Relaxed structures from a DFT study of an interstitial O2 molecule in amorphous In-Zn oxide (In:Zn = 1:1)

They can include metastable forms and reference structures, such as a clean host or a free molecule. Learned potentials proposed many of the starting structures, and made any amorphous part.

A periodic cell (In36O92Zn36, net moment 2 μB), relaxed in r2SCAN:
164
Lattice="12.8149 0 0 0 12.8149 0 0 0 12.8149" pbc="T T T"
O 1.845 2.091 0.016
O 11.137 11.925 0.359
O 1.152 11.658 0.479
O 3.071 9.339 0.603
In 5.213 12.646 0.597
In 9.666 10.446 0.701
O 6.454 1.545 0.777
O 12.62 8.414 0.925
Zn 4.918 8.983 0.897
O 8.869 3.711 1.099
Zn 7.567 5.123 1.252
In 4.61 5.519 1.308
O 0.845 6.245 1.324
O 5.629 10.752 1.301
Zn 11.787 1.956 1.357
O 3.838 3.489 1.482
O 11.589 3.871 1.491
O 8.207 6.92 1.468
In 10.294 7.174 1.579
Zn 12.595 12.329 1.637
In 8.335 0.873 1.671
O 5.506 7.444 1.838
Zn 2.182 10.527 1.81
In 2.296 2.023 2.134
O 10.475 9.12 2.14
O 8.619 11.692 2.057
O 4.116 0.87 2.324
O 0.384 1.192 2.409
O 10.177 1.447 2.492
In 5.527 2.527 2.484
O 6.183 4.58 2.494
Zn 6.941 10.96 2.689
Zn 1.667 7.274 2.766
In 12.707 4.956 2.867
Zn 7.224 7.821 2.873
In 9.857 3.565 2.95
O 3.383 6.2 2.995
O 1.134 9.092 3.043
O 10.724 5.913 3.112
O 12.029 11.476 3.214
O 1.51 3.562 3.332
O 7.234 1.593 3.384
Zn 12.006 9.532 3.385
O 2.526 11.525 3.463
Zn 4.637 7.489 3.67
Zn 10.51 12.709 3.72
O 7.492 9.465 3.803
Zn 4.067 12.637 4.045
O 11.548 3.51 4.162
O 0.883 6.134 4.31
O 5.939 11.82 4.271
Zn 0.171 2.215 4.389
O 8.536 4.456 4.395
In 2.805 4.753 4.419
Zn 2.386 9.74 4.442
O 4.651 3.619 4.54
In 6.411 4.862 4.521
O 6.385 6.961 4.477
O 4.133 9.056 4.522
In 0.695 12.182 4.576
Zn 9.776 6.11 4.738
O 1.741 1.153 4.834
O 11.803 0.608 5.071
O 11.189 9.68 5.147
O 9.169 12.204 5.093
In 7.304 0.453 5.177
In 9.157 9.86 5.155
In 5.769 9.992 5.374
O 9.198 7.665 5.694
O 4.352 0.815 5.793
O 1.207 10.515 5.79
Zn 11.291 3.591 6.075
O 7.095 2.324 6.218
Zn 5.068 2.605 6.154
O 2.819 5.662 6.299
O 0.321 3.837 6.417
In 0.624 5.933 6.405
In 8.506 3.874 6.527
O 10.249 5.21 6.458
In 7.211 7.366 6.468
O 7.536 9.734 6.512
Zn 2.489 1.06 6.558
O 6.727 5.196 6.569
Zn 12.454 9.548 6.578
In 10.636 0.26 6.769
O 10.104 2.335 7.022
O 4.605 10.653 7.021
O 12.366 7.596 7.141
Zn 2.621 10.505 7.232
O 6.943 12.7 7.241
Zn 3.688 7.218 7.268
O 5.43 8.024 7.289
Zn 4.936 12.5 7.278
In 10.335 7.038 7.582
O 2.46 8.643 7.744
O 9.861 11.394 7.732
O 12.434 0.649 7.839
Zn 0.294 2.457 7.816
O 2.474 12.381 7.848
O 2.282 2.683 7.854
Zn 7.935 11.181 7.861
O 5.121 3.045 8.06
Zn 2.623 4.622 8.11
Zn 5.617 4.969 8.176
O 8.248 6.851 8.216
O 12.736 10.16 8.443
In 6.912 1.801 8.454
O 1.052 5.77 8.541
Zn 5.353 9.538 8.473
O 8.258 3.687 8.593
O 3.958 5.895 8.767
O 5.023 0.531 9.042
In 0.992 8.006 9.005
O 10.152 8.65 9.02
In 0.752 12.198 9.053
In 10.004 2.62 9.245
O 8.781 0.92 9.343
In 3.507 1.888 9.306
O 7.216 10.004 9.345
In 10.85 10.559 9.331
O 12.053 3.109 9.411
O 10.593 5.888 9.441
Zn 8.208 8.398 9.368
Zn 12.38 5.154 9.612
In 8.403 5.42 9.843
O 6.24 5.475 9.995
O 4.64 10.177 10.196
O 1.663 1.016 10.301
Zn 4.777 12.135 10.418
O 11.676 12.213 10.416
O 6.66 2.244 10.623
O 1.393 10.826 10.635
O 3.714 3.378 10.683
In 4.475 6.656 10.7
O 12.779 7.346 10.673
O 2.617 7.777 10.774
Zn 7.734 0.436 10.876
Zn 5.566 3.857 10.87
In 10.693 7.6 10.893
O 8.535 7.225 10.97
In 0.506 2.554 11.131
O 9.376 3.834 11.065
In 2.979 9.79 11.413
In 6.548 10.036 11.373
O 0.228 4.62 11.497
O 10.83 9.675 11.539
O 6.435 12.096 11.58
Zn 10.637 0.454 11.754
O 5.667 8.094 11.871
In 12.535 10.867 11.888
O 3.735 12.183 12.044
Zn 2.046 0.21 12.134
In 1.344 6.41 12.084
O 11.6 2.095 12.213
In 7.788 2.905 12.265
O 8.884 0.992 12.387
In 10.95 4.298 12.392
O 3.41 5.642 12.356
Zn 3.188 3.522 12.47
O 6.319 4.553 12.627
O 10.786 6.367 12.609
Zn 7.503 7.59 12.554
O 8.043 9.5 12.69
O 0.52 8.792 12.803

A periodic cell (In36O92Zn36, net moment 2 μB), relaxed in HSE06:
164
Lattice="12.8149 0 0 0 12.8149 0 0 0 12.8149" pbc="T T T"
O 1.848 2.105 0.004
O 0.559 8.836 0.053
O 11.126 11.915 0.354
O 1.131 11.682 0.464
O 3.096 9.396 0.554
In 5.234 12.634 0.596
In 9.65 10.472 0.736
O 6.447 1.518 0.781
O 12.572 8.411 0.835
Zn 4.925 8.999 0.883
O 8.742 3.585 1.219
Zn 7.535 5.085 1.277
O 0.866 6.202 1.301
O 5.652 10.762 1.312
Zn 11.741 1.988 1.359
In 4.563 5.532 1.355
O 3.835 3.496 1.485
O 11.522 3.907 1.473
O 8.179 6.892 1.459
In 10.25 7.151 1.58
Zn 12.588 12.338 1.642
In 8.33 0.925 1.689
O 5.466 7.45 1.848
Zn 2.183 10.548 1.778
In 2.289 2.037 2.114
O 10.48 9.1 2.096
O 8.609 11.736 2.054
O 4.096 0.894 2.328
O 0.369 1.224 2.371
O 10.173 1.446 2.524
In 5.525 2.523 2.454
O 6.128 4.584 2.512
Zn 6.948 10.981 2.715
In 12.701 4.943 2.843
Zn 1.633 7.247 2.761
Zn 7.193 7.811 2.869
In 9.849 3.566 2.972
O 3.367 6.203 3.032
O 1.119 9.076 3.005
O 10.715 5.92 3.115
O 12.034 11.477 3.216
O 1.511 3.559 3.327
O 7.186 1.575 3.398
Zn 11.988 9.532 3.381
O 2.516 11.52 3.45
Zn 4.633 7.488 3.698
Zn 10.495 12.695 3.74
O 7.505 9.458 3.789
Zn 4.054 12.654 4.038
O 11.556 3.505 4.144
Zn 0.148 2.165 4.333
O 0.853 6.109 4.302
O 5.931 11.818 4.295
O 8.524 4.443 4.408
In 2.79 4.745 4.427
Zn 2.377 9.73 4.393
In 6.404 4.854 4.53
O 6.386 6.944 4.483
O 4.133 9.059 4.544
O 4.638 3.653 4.586
In 0.689 12.151 4.591
Zn 9.764 6.102 4.745
O 1.71 1.12 4.838
O 11.795 0.574 5.084
O 11.161 9.669 5.142
O 9.148 12.196 5.11
In 7.298 0.449 5.189
In 9.138 9.84 5.15
In 5.756 10.003 5.383
O 9.182 7.657 5.703
O 4.337 0.821 5.802
O 1.205 10.483 5.769
Zn 11.286 3.596 6.057
O 7.112 2.315 6.238
Zn 5.081 2.598 6.162
O 2.793 5.676 6.292
In 0.619 5.934 6.396
O 0.293 3.864 6.46
In 8.501 3.873 6.541
O 10.234 5.205 6.46
In 7.206 7.353 6.473
O 7.524 9.739 6.497
Zn 2.478 1.057 6.557
O 6.737 5.191 6.569
Zn 12.447 9.534 6.571
In 10.646 0.269 6.789
O 10.108 2.337 7.024
O 4.602 10.649 7.028
O 12.358 7.579 7.135
Zn 2.61 10.486 7.227
O 6.929 12.703 7.25
Zn 3.688 7.221 7.294
O 5.44 8.012 7.296
Zn 4.919 12.501 7.285
In 10.33 7.027 7.58
O 12.443 0.653 7.84
Zn 0.296 2.463 7.831
O 2.452 8.633 7.783
Zn 7.946 11.186 7.845
O 9.87 11.425 7.767
O 2.454 12.361 7.83
O 2.292 2.687 7.856
O 5.145 3.041 8.072
Zn 2.624 4.636 8.095
Zn 5.635 4.964 8.19
O 8.255 6.847 8.214
O 12.741 10.173 8.433
In 6.916 1.793 8.459
O 1.053 5.779 8.536
Zn 5.376 9.543 8.465
O 8.279 3.708 8.607
O 3.972 5.887 8.778
O 5 0.537 9.048
In 0.982 7.971 9.002
O 10.179 8.644 8.999
In 0.757 12.204 9.043
In 9.997 2.631 9.24
O 8.783 0.947 9.348
In 3.519 1.912 9.304
O 7.227 9.992 9.337
In 10.874 10.553 9.328
O 12.036 3.101 9.429
O 10.613 5.899 9.443
Zn 8.244 8.4 9.361
Zn 12.386 5.132 9.582
In 8.418 5.434 9.85
O 6.256 5.484 10.01
O 4.652 10.175 10.202
O 1.667 1.031 10.286
Zn 4.793 12.134 10.427
O 11.681 12.233 10.406
O 6.693 2.242 10.62
O 1.408 10.849 10.639
O 3.741 3.375 10.686
In 4.499 6.644 10.71
O 0 7.354 10.7
O 2.645 7.747 10.793
Zn 7.739 0.452 10.894
Zn 5.594 3.847 10.873
In 10.726 7.609 10.88
O 8.573 7.231 10.961
In 0.506 2.533 11.128
O 9.402 3.863 11.095
In 2.979 9.765 11.363
In 6.572 10.031 11.354
O 0.253 4.606 11.475
O 10.896 9.682 11.474
O 6.455 12.074 11.571
Zn 10.639 0.466 11.763
O 5.696 8.103 11.862
In 12.536 10.917 11.862
O 3.764 12.252 12.05
Zn 2.06 0.218 12.122
In 1.377 6.376 12.08
O 11.611 2.108 12.211
In 7.82 2.912 12.258
In 11.026 4.338 12.34
O 8.889 1.006 12.4
O 3.445 5.64 12.365
Zn 3.21 3.514 12.467
Zn 7.532 7.601 12.537
O 6.361 4.513 12.616
O 10.782 6.386 12.609
O 8.086 9.515 12.655
